Computed values

crystal & space group & functional & evGW0 direct band gap [eV] & observed \\
\hline
CaLa2Se4 & I-42d & evGW0 from r2SCAN & 3.48 & - \\
AgCdInS$_3$ & No. 8 & evGW0 from r2SCAN & 1.44 & - \\
Na$_2$CdSiO$_4$ & No. 7 & evGW0 from r2SCAN & 5.82 & - \\
α-niobium dioxide & - & evGW0 from r2SCAN & 1.50 & - \\
indium gallium zinc oxide (ZnInGaO$_4$) & No. 160 & evGW0 from r2SCAN & 3.94 & ZnInGaO4 (R-3m): band gap = 3.5 eV (single crystal) \\
GeSeS & No. 14 & evGW0 from r2SCAN & 3.83 & - \\
CsGeIO6 & P312 & evGW0 from r2SCAN & 6.29 & - \\
Ag$_2$MgSiS$_4$ & No. 121 & evGW0 from r2SCAN & 3.23 & - \\
InGeSe$_3$ & No. 162 & evGW0 from r2SCAN & 2.07 & - \\
Sc$_4$C$_3$ & No. 220 & evGW0 from r2SCAN & 0.97 & - \\
N$_2$S$_4$O$_2$ & No. 2 & evGW0 from r2SCAN & 4.83 & - \\
InAl$_3$P$_4$ & No. 215 & evGW0 from r2SCAN & 2.76 & - \\